dried non-crystalline SiO2 with strained, surface-exposed Si and free OH at an areal density of 1.4 nm⁻², C atom (in C5H7O2; bonded to H and 2 C) of reacted acetylacetone (enol) (split into C5H7O2 (on Si) and H (on O)), coverage 0.69 × 10¹⁴ cm⁻² by HSE06 ΔSCF on r2SCAN+rVV10 geometries (remark: not checked against measurements; one small patch, and a learned potential made the glass; the surface is metastable, as it has a lower form; other products may be lower) -> core-level C 1s binding-energy shift (relative to C bonded to H and 2 C in gaseous Hacac) 0.83 eV
a-InGaZnO4 (cooling rate 3 K/ps), O vacancy (charge +1; the missing O was bonded to 3 In; nearest metals In at 1.8 Å, In at 2.3 Å, In at 2.4 Å, Ga at 2.9 Å and Ga at 3.5 Å) by r2SCAN (remark: not checked against measurements; a learned potential made the glass; it may ionize in a larger cell; this form is never the stable one in HSE06) -> standard deviation of the whole ESR pattern from In, Ga and H hyperfine splittings 441.5 mT, standard deviation of the whole ESR pattern from In, Ga and H hyperfine splittings (without the nucleus that adds most) 45.8 mT, participation ratio of the spin (as a share of a cell of about 170 atoms) 0.050